Computed values

We ran LAK on r²SCAN geometries on a Zn atom (bonded to 4 O; 3.14 Å from the defect) at an O vacancy holding one H (charge +1; as H on metal; the missing O was bonded to 2 In and 2 Zn; nearest metals In at 2.0 Å, Zn at 2.2 Å, Zn at 2.2 Å, In at 2.6 Å and Zn at 3.2 Å) in InGaZnO₄ in the amorphous phase (remark: such values missed their lab check; a learned potential made the glass) and found that its quadrupole coupling C_Q of ⁶⁷Zn is 24.0 MHz.